Computed values

- RbGeSiH (Pmn21): DFT (r2SCAN) ΔHf -0.2 eV atom⁻¹
- RuP2S2 (Cmce, No. 64): DFT (r2SCAN) ΔHf -0.4 eV atom⁻¹
- Ba2P2O7 (P-62m, No. 189): DFT (r2SCAN) ΔHf -3.0 eV atom⁻¹
- MoTcTe2 (P-6, No. 174): r²SCAN+rVV10 ΔHf -0.3 eV atom⁻¹
- Li2HgBr4 (P-42m): DFT-PBEsol ΔHf -1.1 eV atom⁻¹
- Mo4Rh3B4 (Fmmm, No. 69): DFT-PBE ΔHf -0.1 eV atom⁻¹
- Pd2AgH2 (I4/mmm, No. 139): DFT (r2SCAN) ΔHf -0.1 eV atom⁻¹
- antiperovskite La3InN: DFT (r2SCAN) ΔHf -1.0 eV atom⁻¹
- Mg3Ni20P6 (Fm-3m, No. 225): DFT (r2SCAN) ΔHf -0.5 eV atom⁻¹
- Tl2S (P63mc): DFT (r2SCAN) ΔHf -0.4 eV atom⁻¹ [lab value: Tl2S (R-3): formation enthalpy -97.1 kJ/mol, or -0.335 eV/atom (298 K)]
- KTl3SnS3 (Cc, No. 9): DFT (r2SCAN) ΔHf -0.6 eV atom⁻¹
- BeScI (P-3m1, No. 164): r²SCAN+rVV10 ΔHf -0.7 eV atom⁻¹